DFT results

PBEsol on HSE06 geometries predicts that a pair made of a Hf dopant on an Al site and an Al-site vacancy in wurtzite aluminum nitride (charge -1, spin 1/2, about C1 symmetry, nucleus: Al with 4 N at 1.87 to 1.89 Å, 1.89 Å from the atom with the most spin) (remark: the sign means little, as η is near 1) has a quadrupole coupling eQVzz/h of ²⁷Al of -4.03 MHz.